Computed values

rhombohedral cesium metatantalate (space group R-3) / DFT (r2SCAN) / net magnetic moment μ 0.00 μB/atom
tetragonal TbNi2P2 (space group I4/mmm) / DFT (r2SCAN) (remark: 4f moments left out) / net magnetic moment μ 0.00 μB/atom
cubic LiCu2P (space group Fm-3m) / DFT (r2SCAN) / net magnetic moment μ 0.00 μB/atom
orthorhombic Ba2CdAs2 (space group Cmc2_1) / hybrid DFT (HSE06) / net magnetic moment μ 0.00 μB/atom
rhombohedral Mg3Ag12Cd3Al2 (space group R-3m) / DFT (r2SCAN) / net magnetic moment μ 0.00 μB/atom
KTh2V3O12 (space group Fddd) / DFT (r2SCAN) / net magnetic moment μ 0.00 μB/atom
cubic Ti3AlO (space group Pm-3m) / DFT (r2SCAN) (remark: the magnetic order is undecided) / net magnetic moment μ 0.28 μB/atom
tetragonal lithium metagallate (space group I4_1/amd) / hybrid DFT (HSE06) / net magnetic moment μ 0.00 μB/atom
rhombohedral In2(BH4)Br (space group R3m) / DFT (r2SCAN) / net magnetic moment μ 0.00 μB/atom
monoclinic BaSr2TeO6 (space group P2_1/c) / DFT (r2SCAN) / net magnetic moment μ 0.00 μB/atom
cubic Sr3Co4Ge4 (space group I-43m) / DFT (r2SCAN) / net magnetic moment μ 0.00 μB/atom
rhombohedral KScSe2 (space group R-3m) / DFT (r2SCAN) / net magnetic moment μ 0.00 μB/atom
tetragonal Mg3TiCO3 (space group P4/mmm) / hybrid DFT (HSE06) / net magnetic moment μ 0.00 μB/atom
trigonal Sc2NH2 (space group P-3m1) / DFT (r2SCAN) / net magnetic moment μ 0.00 μB/atom
orthorhombic Li2Si7O15 (space group Aem2) / r2SCAN+rVV10 / net magnetic moment μ 0.00 μB/atom
trigonal Hf2ZrSe6 (space group P-31m) / DFT (r2SCAN) / net magnetic moment μ 0.00 μB/atom